First-principles data

Calculations on β-NaFeO2-type magnesium silicon nitride (at p = 2 GPa) with r2SCAN yield an average electron effective mass of 0.37 m₀.